Calculated properties

With PBE0-D3(BJ), we obtain for gaseous Si(SiCl3)(OMe)3 a dipole moment of 1.09 D, a HOMO energy of -7.83 eV, a calculated HOMO-LUMO gap of 7.31 eV, a zero-point energy of 355.3 kJ/mol, a standard entropy at 298 K of 557 J/(mol K) and a harmonic wavenumber of the strongest infrared band of 1148 cm-1.
With r2SCAN meta-GGA, we obtain for wurtzite AlN with Gd on 33.3% of the cation sites ((0001) film at +1% biaxial strain, one quasi-random Al32Gd16N48 cell, single domain) (remark: not checked against measurements) an elastic constant C11 of 238 GPa, an elastic constant C12 of 118 GPa, an elastic constant C13 of 112 GPa, an elastic constant C33 of 228 GPa and an elastic constant C44 of 74 GPa.